According to PBEsol, ordered MoSe1.5Te0.5 (space group P3m1) has a directionally averaged hole effective mass (harmonic mean) of 1.254 m_e.
At the optB88-vdW level, Cs2Pb2Cl3Br3 (space group P-4m2) (+2% biaxial strain in the (001) plane) shows a directionally averaged hole effective mass (harmonic mean) of 0.175 m_e.
According to LDA, InF3 (space group Pm-3m) (-1.2% biaxial strain in the (001) plane) (remark: doubtful) has a directionally averaged hole effective mass (harmonic mean) of 2.857 m_e.
At the rev-vdW-DF2 level, MoSeTe (space group P-3m1) shows a directionally averaged hole effective mass (harmonic mean) of 1.261 m_e.
At the PBEsol level, InAlZnO4 (space group R3m) shows a directionally averaged hole effective mass (harmonic mean) of 2.255 m_e.
According to SCAN, Ga3Al2P3As2 (space group R3m) has a directionally averaged hole effective mass (harmonic mean) of 0.247 m_e.
At the rSCAN level, InAlO3 (space group P63/mmc) (at 1.5 GPa) shows a directionally averaged hole effective mass (harmonic mean) of 1.489 m_e.
According to PBE, In2AlAs3 (space group I-4m2) (-3.6% biaxial strain in the (110) plane, other dimensions held) has a directionally averaged hole effective mass (harmonic mean) of 0.086 m_e, a strain energy per atom of 29.46 meV atom⁻¹ and a ⟨σ_∥⟩ (tension positive) of -5.162 GPa.
According to rev-vdW-DF2, SbFeO3 (space group P4mm) (remark: doubtful) has a directionally averaged hole effective mass (harmonic mean) of 2.574 m_e.
At the r2SCAN level, ordered Mg0.5Zn0.5Se (space group Pmc21) shows a directionally averaged hole effective mass (harmonic mean) of 0.456 m_e.
According to PBEsol, 21R-SiC (space group R3m) (+2.25% shear strain between [11-20] and [1-100]) has a directionally averaged hole effective mass (harmonic mean) of 0.687 m_e, a strain energy per atom of 3.100 meV atom⁻¹ and a shearing stress of 4.266 GPa. As measured, unstrained SiC (α, hexagonal, P63mc) has a hole mass of 1 m_e.
At the PBE+D3 level, Ge2N2O (space group Cmc21) shows a directionally averaged hole effective mass (harmonic mean) of 1.519 m_e.
According to LDA, GaAlN2 (space group Cm) (+1% uniaxial strain along [010]) has a directionally averaged hole effective mass (harmonic mean) of 0.595 m_e.
At the PBE level, ordered Ba0.75Sr0.25O (space group Pm-3m) (+1.5% uniaxial strain along [001]) shows a directionally averaged hole effective mass (harmonic mean) of 0.971 m_e, a strain energy per atom of 1.276 meV atom⁻¹ and an axial stress under uniaxial loading (tensile positive) of 1.349 GPa.
According to PBE+D3(BJ), ordered W0.5Mo0.5Se2 (space group P-6m2) has a directionally averaged hole effective mass (harmonic mean) of 0.878 m_e.
According to GLLB-SC, zinc metasilicate (ZnSiO3) (space group C2/m) (-2.25% uniaxial strain along [010]) (remark: doubtful) has a directionally averaged hole effective mass (harmonic mean) of 1.378 m_e.
According to PBEsol, HgSO4 (space group F-43m) (at 4 GPa) has a directionally averaged hole effective mass (harmonic mean) of 4.916 m_e.
According to PBE, In3GaAl4O12 (space group R3) has a directionally averaged hole effective mass (harmonic mean) of 2.784 m_e.
At the rev-vdW-DF2 level, Sn2SiS4 (space group P21/c) (remark: doubtful) shows a directionally averaged hole effective mass (harmonic mean) of 1.257 m_e.
According to PBEsol, ordered In0.5Al0.5N (space group P3m1) has a directionally averaged hole effective mass (harmonic mean) of 0.366 m_e.
At the r2SCAN level, LaLuTaNbO8 (space group P2) (-1% biaxial strain in the (010) plane) shows a directionally averaged hole effective mass (harmonic mean) of 2.022 m_e, a strain energy per atom of 2.884 meV atom⁻¹ and a ⟨σ_∥⟩ (tension positive) of -3.327 GPa.
At the r2SCAN level, Zr3SiO8 (space group Immm) shows a directionally averaged hole effective mass (harmonic mean) of 1.722 m_e.
According to PBE, TiSn2S5Se (space group P3m1) (on the lattice of HfSn2S5Se) has a directionally averaged hole effective mass (harmonic mean) of 0.724 m_e.
At the LDA level, a sheet of ZrPI (+3% biaxial strain in its plane) shows a directionally averaged hole effective mass (harmonic mean) of 0.352 m_e, a strain energy per atom of 15.69 meV atom⁻¹ and a mean in-plane stress (σ_xx + σ_yy)/2 (negative in compression) of 1.883 N/m.